Calculated properties

β-Si3N4(0001) with surface densities of 6.0 nm⁻² for NH2 and 6.0 nm⁻² for NH, band of the Si-N stretch of NH2 bonded to Si (mixed with the motion of the slab's own bonds; one mode per cell) at the reacting site before the step N-H* + SiMe3Cl → N-SiMe2Cl* + CH4, slab model with a cell area of 1.5 nm² / PBEsol / mean length of the bonds involved in the stretch: 1.732 Å
hydroxyl-terminated α-Al2O3(0001) (15.3 μ-OH/nm²), band of the Al-O stretch of OH bonded to two Al and Hf (mixed with the skeletal bend at Al bonded to six O; motion of the slab's own bonds; one mode per cell) at the reacting site after the step O-H* + HfI4 → O-HfI3* + HI, slab model with a cell area of 1.4 nm² / PBEsol (remark: the product may have lower forms) / mean length of the bonds involved in the stretch: 1.868 Å
amorphous SiO2 with a surface OH density of 4.1 nm⁻², band of the Si-O stretch of OH bonded to Si (mixed with the bend of OH bonded to Si; motion of the slab's own bonds; the higher in wavenumber of 2 such; one mode per cell) at the reacting site after the step O-H* + SiH3(NiPr2) → O-SiH3* + HNiPr2, slab model with a cell area of 1.5 nm² / rev-vdW-DF2 (remark: one small patch, and a learned potential made the glass; the product may have lower forms) / mean length of the bonds involved in the stretch: 1.604 Å
Si(001)-(2×1):Cl surface, band of the symmetric Si-Cl stretch of Cl bonded to Si (mixed with the Ge-Si stretch of Si bonded to three Cl and Ge; skeletal bend at Si bonded to three Cl and Ge; one mode per cell) at the reacting site after the step SiCl2(g) + Cl* → SiCl3* (at a surface Ge atom next to Ge), slab model with a cell area of 2.4 nm² / rev-vdW-DF2 (remark: the product may have lower forms) / mean length of the bonds involved in the stretch: 2.052 Å
hydroxylated (0001) surface of wurtzite ZnO with 5.6 bridging OH groups per nm², band of the O-H stretch of OH bonded to three Zn (2 modes per cell) at the reacting site before the step O-H* + SiMe3(NMe2) → O-SiMe3* + HNMe2, slab model with a cell area of 1.1 nm² / PBEsol (remark: the slab has an unscreened polarization field) / mean length of the bonds involved in the stretch: 0.971 Å
2×1-reconstructed (100) face of germanium with each row consisting of identically oriented OH–Ge–Ge–H dimers, band of the symmetric Mo-O stretch of O bonded to Mo (one mode per cell) at the reacting site after the step O-H* + MoO2Cl2 → O-MoO2Cl* + HCl, slab model with a cell area of 1.3 nm² / r2SCAN+rVV10 (remark: the product may have lower forms) / mean length of the bonds involved in the stretch: 1.690 Å / axial component of the bond's Cartesian interatomic force constant: 47.3 eV/Å²